Simulation summary

## NaCu3O2 [R-3m]
HSE06 results
theoretical energy band gap: 2.7 eV